[RPBE//rev-vdW-DF2] reaction tmm* + O* → CH2C(CH)CH2* + OH* on Ru(10-11), tmm: trimethylenemethane (remark: not checked against measurements): reaction energy (each species adsorbed separately) = 0.55 eV
[optB88-vdW//rev-vdW-DF2] the reaction Rh(EtCp)(chd)* + O* → Rh(EtCp)* + cyclo[CH(O)CHCH2CH2CHCH]* on Rh(211), chd: 1,3-cyclohexadiene (remark: this method puts whole depositions too far uphill): reaction energy (each species adsorbed separately) = -0.41 eV
[rev-vdW-DF2] scission of surface-bound AlH(CH3)2Cl into surface-bound AlH(CH3)Cl and CH3 on the Al/Ir termination of IrAl(110) (remark: this method puts whole depositions too far uphill; a bond is so stretched that an adsorbate may be little more than its pieces): reaction energy (each species adsorbed separately) = -0.34 eV
[RPBE//rev-vdW-DF2] splitting of CCHCHCCHCC* into co-products CHCCHCC* and CHC* on the (110) face of molybdenum (remark: not checked against measurements): reaction energy (each species adsorbed separately) = -0.60 eV
[rev-vdW-DF2//r2SCAN+rVV10] Ir(111) bearing 1.0 terrace F per nm², etch step *IrF3 + *F → IrF4(g) (the Ir is an adatom, and takes F from the terrace), 1.02 nm² cell (remark: not checked against measurements; the open-shell product is less sure): reaction energy (to the separated products) = 2.96 eV, desorption energy of the gaseous product = 2.41 eV, desorption energy of the gaseous product (from its lowest adsorbed form found) = 2.43 eV
[RPBE//r2SCAN+rVV10] stepped (0001) surface of 4H-SiC (bilayer step height), all other surface sites capped by H, reaction SiHCl(g) → SiHCl* (addition to dangling bonds; the Si atom bridges the two sites) at an atom of a step's edge and the lower terrace's nearest (bare C and bare Si), 2.62 nm² cell (remark: not checked against measurements): reaction energy (from the separated reactants to the product) = -3.86 eV
[optB88-vdW//rev-vdW-DF2] scission of surface-bound SiHCH2CHCH2 into surface-bound CH2CHCH2 and SiH on the Ni/Si termination of NiSi(111) (remark: not checked against measurements; the surface itself rearranges): reaction energy (each species adsorbed separately) = -0.77 eV
[r2SCAN+rVV10] Co(0001) bearing 4.8 terrace Br per nm², etch step *CoBr + *Br → CoBr2(g) (the Co is an adatom, and takes Br from the terrace), 0.84 nm² cell (remark: not checked against measurements; the open-shell product is less sure): reaction energy (to the separated products) = 3.01 eV, desorption energy of the gaseous product (from its lowest adsorbed form found) = 3.18 eV
[HSE06-D3(BJ)//r2SCAN+rVV10] amorphous SiO2 surface with an OH density of 4.1 nm⁻², reaction C5H15N2OSi* + H* → C5H16N2OSi at a full inhibitor layer of tris(dimethylamino)(methyl)silane (bound by SiMe(NMe2)3 + H* → SiC5H15N2* + C2H7N; 1.4 per nm²), 1.45 nm² cell (remark: r2SCAN+rVV10 missed its lab check on layers' densities and losses; one patch of a glass that a learned potential made; the slab has a lower form): reaction energy (to the separated products) = 5.11 eV
[rev-vdW-DF2] decomposition of chemisorbed or physisorbed HN(CH3)2 to surface-bound N(CH3)2 and H on N/Ti-terminated TiN(100) (remark: not checked against measurements): reaction energy (each species adsorbed separately) = 0.65 eV
[rev-vdW-DF2//r2SCAN+rVV10] clean W(110), reaction MoCl5 → MoCl4* + Cl* at a full inhibitor layer of trichloro(propyl)silane (bound by Si(nPr)Cl3 → SiC3H7* + 3 Cl*; 1.3 per nm²), 1.48 nm² cell (remark: not checked against measurements; its electronic state is in doubt; other bonds change too; the inhibitors move aside, over an unknown barrier): reaction energy (from the separated reactants to the adsorbed products) = -5.29 eV
[rev-vdW-DF2] the reaction AlH(CH3)Cl* → AlHCl* + CH3* on Al-terminated Al3Ti(110) (remark: this method puts whole depositions too far uphill): reaction energy (each species adsorbed separately) = 0.46 eV
[optB88-vdW//rev-vdW-DF2] reaction SiH3SiHSiH3* → SiH3SiH* + SiH3* on Mo/Si-terminated tetragonal MoSi2(110) (remark: not checked against measurements; an adsorbate has partly split): reaction energy (each species adsorbed separately) = -0.01 eV
[optB88-vdW//r2SCAN+rVV10] amorphous MoO3 with 4.1 OH per nm² (a model of molybdenum's native oxide), reaction hexyne → C6H10* (in which its C bonds to the surface's O; hexyne = 3-hexyne), 1.46 nm² cell (remark: not checked against measurements; one patch of a glass that a learned potential made; the path was followed in a higher electronic state): reaction energy (from the separated reactants to the adsorbed products) = -1.70 eV
[optB88-vdW//rev-vdW-DF2] scission of surface-bound CH3N(C)CH2C into surface-bound CH3NC and CH2C on the Al/Co termination of CoAl(110) (remark: not checked against measurements): reaction energy (each species adsorbed separately) = -0.20 eV
[optB88-vdW//rev-vdW-DF2] cyclo[CH(SiCl2)CHCHCHCH]_ads → Cp_ads + SiCl2_ads on IrSi(011) (Si termination, b < a < c) (remark: not checked against measurements): reaction energy (each species adsorbed separately) = 0.34 eV
[RPBE//r2SCAN+rVV10] Si0.5Ge0.5(100)-(2×1), with one Cl on each dimer atom, etch step (*Ge)(*Si)SiCl2 + HCl(g) → (*Si)SiCl3 + *GeH (HCl breaking the Si-Ge back bond; once the site has reacted with 1 HCl), 1.22 nm² cell (remark: not checked against measurements; includes the strain of a crowded layer; one random arrangement of the alloy; other bonds change too): reaction energy (from the separated reactants to the product) = 1.29 eV
[RPBE//rev-vdW-DF2] SiF2(ads) → SiF(ads) + F(ads) on Si-terminated tetragonal WSi2(112) (remark: not checked against measurements; the surface itself rearranges): reaction energy (each species adsorbed separately) = -0.16 eV
[rev-vdW-DF2] fragmentation of surface-bound Al(N(CH3)2)3Cl into Al(N(CH3)2)2Cl and N(CH3)2 adsorbates on the (110) face of NiAl with a mixed aluminum–nickel top layer (remark: this method puts whole depositions too far uphill): reaction energy (each species adsorbed separately) = -0.50 eV
[r2SCAN+rVV10] amorphous Al2O3 surface with an OH density of 7.2 nm⁻², reaction [C6H6N]* + MoOF4 → F* + [C6H6N]MoOF3 at a full inhibitor layer of aniline (bound by aniline + OH* → C6H6N* + H2O; 4.5 per nm²), less one molecule per cell,, 1.11 nm² cell (remark: not checked against measurements; in the adsorbed product the ligand only bridges to the surface; its electronic state is in doubt; one patch of a glass that a learned potential made; the slab has a lower form): reaction energy (from the separated reactants to the adsorbed products) = -0.47 eV
[rev-vdW-DF2 on r2SCAN+rVV10 geometries] Si-rich a-SiN:H with 13 at.% H (Si52N56H16 model), reaction Si-H + H2O → Si-OH + H2 of one molecule with one Si-H bond, lowest found in a search over such bonds (remark: the same calculation in r2SCAN+rVV10 missed its lab check on reaction energies; the glass is a bond-switching model): reaction energy (from the free gas and the empty glass, with the by-product removed to the gas, negative if favourable) = -1.27 eV
[optB88-vdW//rev-vdW-DF2] reaction Ni(EtCp)* → Ni(cyclo[C(CHCH3)CHCHCHCH])* + H* on Ni-terminated δ-Ni2Si(100) (axes b < a < c) (remark: this method puts whole depositions too far uphill): reaction energy (each species adsorbed separately) = -0.26 eV
[optB88-vdW//rev-vdW-DF2] bond scission of adsorbed SiFCH3 that gives CH3* and SiF* on the Si-terminated (111) surface of CoSi2 (remark: not checked against measurements): reaction energy (each species adsorbed separately) = 0.30 eV
[optB88-vdW//rev-vdW-DF2] the reaction HI* → H* + I* on Al-terminated θ-CuAl2(001) (remark: not checked against measurements): reaction energy (each species adsorbed separately) = -1.53 eV